| Formula | Symmetry | Theory | Result |
|---|---|---|---|
| Ni$_2$Fe$_3$Sb(PO$_4$)$_6$ | R3 | r²SCAN+U | nearest-neighbour P–O distance 1.50 Å; nearest-neighbour Fe–O distance 1.92 Å; nearest-neighbour Sb–O distance 1.93 Å; nearest-neighbour Ni–O distance 2.07 Å |
| Ac$_2$(CN$_2$)NCl | Cmmm | r²SCAN | nearest-neighbour C–N distance 1.23 Å; nearest-neighbour Ac–N distance 2.44 Å; nearest-neighbour Ac–Cl distance 3.26 Å |
| Ba$_9$Nb$_2$O(CN$_2$)N$_8$ | P$\bar{1}$ | r²SCAN | nearest-neighbour C–N distance 1.23 Å; nearest-neighbour Nb–N distance 1.93 Å; nearest-neighbour Ba–N distance 2.61 Å; nearest-neighbour Ba–O distance 2.62 Å |
| Ca$_8$Ga$_2$Si | C2/m | r²SCAN | nearest-neighbour Ca–Ga distance 3.03 Å; nearest-neighbour Ca–Si distance 3.09 Å |
| Mo$_2$AlGe$_3$ | P1 | r²SCAN | nearest-neighbour Al–Ge distance 2.57 Å; nearest-neighbour Mo–Ge distance 2.58 Å |
| NaSb(SO$_4$)$_2$ | C2/m | r²SCAN | nearest-neighbour S–O distance 1.44 Å; nearest-neighbour Sb–O distance 2.28 Å; nearest-neighbour Na–O distance 2.31 Å |
| CoGa$_2$Al | Cmcm | r²SCAN | nearest-neighbour Co–Ga distance 2.44 Å; nearest-neighbour Co–Al distance 2.49 Å |
| Ca$_4$NiPt | C2/c | r²SCAN | nearest-neighbour Ca–Ni distance 2.84 Å; nearest-neighbour Ca–Pt distance 2.90 Å |
| Hf$_3$TaRh$_2$ | P4/mmm | r²SCAN | nearest-neighbour Hf–Rh distance 2.78 Å; nearest-neighbour Hf–Ta distance 2.94 Å |
| Ca$_9$O$_2$F$_{14}$ | P$\bar{3}$ | r²SCAN | nearest-neighbour Ca–O distance 2.15 Å; nearest-neighbour Ca–F distance 2.30 Å |
| TlHoS$_2$ | R$\bar{3}$m | r²SCAN+rVV10 | nearest-neighbour Ho–S distance 2.73 Å; nearest-neighbour Tl–S distance 3.21 Å |
| Hf$_2$ZrSnN | Cmcm | r²SCAN | nearest-neighbour Hf–N distance 2.25 Å; nearest-neighbour Zr–N distance 2.30 Å; nearest-neighbour Hf–Sn distance 2.95 Å |
| Hf6AuSn2 | P-62m | r²SCAN | nearest-neighbour Hf–Au distance 2.73 Å; nearest-neighbour Hf–Sn distance 2.95 Å |
| C$_{30}$H$_{34}$O$_2$ | P$\bar{1}$ | r²SCAN+rVV10 | nearest-neighbour C–H distance 1.09 Å; nearest-neighbour C–O distance 1.22 Å; shortest C–C distance 1.39 Å |
| Sr$_2$AgSn | P4/mmm | r²SCAN | nearest-neighbour Sr–Ag distance 3.40 Å; nearest-neighbour Sr–Sn distance 3.48 Å |
| CsNiPu2Se4 | Cmcm | r²SCAN+rVV10 | nearest-neighbour Ni–Se distance 2.40 Å; nearest-neighbour Pu–Se distance 2.85 Å; nearest-neighbour Cs–Se distance 3.48 Å |
| Ni$_2$IrPt | R$\bar{3}$m | r²SCAN | nearest-neighbour Ni–Ir distance 2.57 Å; nearest-neighbour Ni–Pt distance 2.63 Å |
| ScNiRhCu | Pmmm | r²SCAN | nearest-neighbour Ni–Cu distance 2.63 Å; nearest-neighbour Sc–Rh distance 2.63 Å |
| V6IrAu | Pm-3 | r²SCAN | shortest V–V distance 2.34 Å; nearest-neighbour V–Ir distance 2.67 Å; nearest-neighbour V–Au distance 2.70 Å |
| Tl$_2$MnI$_5$ | P1 | r²SCAN+U+rVV10 | nearest-neighbour Mn–I distance 2.68 Å; shortest I–I distance 3.28 Å; nearest-neighbour Tl–I distance 3.35 Å |
| Zr$_2$Pd$_3$ | Cmcm | r²SCAN | nearest-neighbour Zr–Pd distance 2.75 Å |
| Nb$_{11}$Ru | Immm | r²SCAN | nearest-neighbour Nb–Ru distance 2.77 Å; shortest Nb–Nb distance 2.79 Å |
| Ca$_3$Rh$_3$Si$_2$ | Pnma | r²SCAN | nearest-neighbour Rh–Si distance 2.37 Å; nearest-neighbour Ca–Rh distance 2.80 Å |
| PbMnI₄ | C2/m | r²SCAN+U+rVV10 | nearest-neighbour Mn–I distance 2.92 Å; nearest-neighbour Pb–I distance 3.20 Å |
| PdCu$_2$Zn$_2$ | Immm | r²SCAN | nearest-neighbour Cu–Zn distance 2.44 Å; shortest Pd–Pd distance 2.68 Å |
| Zr$_3$Ti$_2$Bi$_3$ | P6$_3$/mcm | r²SCAN | shortest Ti–Ti distance 2.85 Å; nearest-neighbour Zr–Bi distance 2.94 Å |
| AuN₂Te | P1̄ | r²SCAN+rVV10 | shortest N–N distance 1.09 Å; nearest-neighbour Au–Te distance 2.57 Å |
| Hf5In3P | P63/mcm | r²SCAN | nearest-neighbour Hf–P distance 2.57 Å; nearest-neighbour Hf–In distance 2.95 Å; shortest Hf–Hf distance 2.98 Å |
| LiCoAlF$_6$ | P4$_2$nm | r²SCAN+U | nearest-neighbour Al–F distance 1.81 Å; nearest-neighbour Li–F distance 2.00 Å; nearest-neighbour Co–F distance 2.02 Å |
| Ho$_2$Rh$_3$Ge$_5$ | Ibam | r²SCAN | nearest-neighbour Rh–Ge distance 2.36 Å; nearest-neighbour Ho–Ge distance 2.96 Å |
| ZrTiAs$_2$Te$_2$ | Imm2 | r²SCAN | shortest As–As distance 2.62 Å; nearest-neighbour Ti–As distance 2.73 Å; nearest-neighbour Zr–As distance 2.82 Å; nearest-neighbour Ti–Te distance 2.86 Å |
| Ti$_2$Ni$_2$Zn$_3$ | R$\bar{3}$m | r²SCAN | nearest-neighbour Ni–Zn distance 2.38 Å; nearest-neighbour Ti–Ni distance 2.45 Å; shortest Zn–Zn distance 2.53 Å |